Computed values

According to ωB97M-V//ωB97X-D3(BJ), the gas-phase ion-pair formation e⁻ + TiCl(NMe2) → TiCl⁺ + NMe2⁻ + e⁻ (remark: not checked against measurements; unsure, as CCSD(T) disagrees) has a thermochemical threshold E_th(0 K) of 9.94 eV.
At the scalar-relativistic r2SCAN level, the isolated neutral S–Ar diatomic system (lowest electronic state found, head-on collision, by centre-of-mass energy) (remark: not checked against measurements) shows a r_min at 1 eV of 2.313 Å, a r_min at 3 eV of 1.761 Å, a r_min at 10 eV of 1.463 Å, a r_min at 30 eV of 1.220 Å, a r_min at 100 eV of 0.956 Å and a r_min at 300 eV of 0.684 Å.
According to r2SCAN+rVV10, the reaction [C4H9S]* + MoOF4 → F* + [C4H9S]MoOF3* at a full inhibitor layer of butanethiol (bound by BuSH → C4H9S* + ½ H2; 5.9 per nm²) on clean (110) surface of molybdenum (1.54 nm² cell) (remark: not checked against measurements; from a constrained structure, not a true saddle; the top may be a constrained point on the way into the layer) has a transition-state level, with the zero of energy at the separated reactants of -0.25 eV.
According to r2SCAN on r2SCAN+rVV10 geometries, a C atom (bonded to 3 H and N; one of 4 alike) of intact adsorbed SiMe2(NMe2)2 on pristine copper (111) substrate (coverage 1.14 per nm²) (remark: the hole is probably overscreened in this small cell) has a Bader atomic charge q(C) in the core-hole final state, hole charge counted of -0.81 e and an adsorbate Bader electron gain in the core-hole state (overstates charge transfer) of 0.43.
According to rev-vdW-DF2//r2SCAN+rVV10, the reaction Hf(NMe2)4 → Hf(NMe2)3* + NMe2* (Hf(NMe2)4 = tetrakis(dimethylamido)hafnium) on NiAl(110) (clean surface) (0.92 nm² cell) (remark: r2SCAN+rVV10 missed its lab check on barriers; crowded by its periodic images; the saddle may be that of another motion) has an activation energy E_a referenced to the adsorbed state of 0.72 eV and a transition-state level, with the zero of energy at the separated reactants of -1.41 eV.
According to HSE06 on r2SCAN geometries, an In atom (bonded to 6 O at 2.10 to 2.46 Å) in amorphous In-Ga-Zn oxide (In:Ga:Zn = 2:1:2) (defect-free, quenched sample 2) (remark: such values missed their lab check, which had only other elements; a learned potential made the glass) has an indium-115 quadrupolar coupling C_Q of 291 MHz.
According to optB88-vdW//rev-vdW-DF2, the reaction Ti(NH2)I4* → Ti(HI)(NH)I3* on N/Ti-terminated TiN(100) (remark: this method puts whole depositions too far uphill) has a reaction energy with each species adsorbed separately of 1.01 eV.
According to transition-state theory on r2SCAN+rVV10 (no better than guessing on published processes), the initial uptake of tricarbonyl(trimethylenemethane)ruthenium after the inhibitor trimethoxy(propyl)silane (100 Pa; a full layer wherever it stays) on clean (0001) surface of ruthenium in comparison with amorphous TiO2 bearing 4.1 OH per square nanometer (precursor at 10 Pa) (remark: this method missed its lab check on sticking probabilities; first steps on ideal surfaces, not a film's selectivity; one patch of a glass that a learned potential made; this approach missed its lab check on selectivity; uptake on Ru(0001) may be too high; uptake on TiO2 may be too high) has a log10[uptake rate on Ru(0001) / uptake rate on TiO2] at 150 °C of 11.8, a log10[uptake rate on Ru(0001) / uptake rate on TiO2] at 250 °C of 9.5 and a log10[uptake rate on Ru(0001) / uptake rate on TiO2] at 350 °C of 7.9.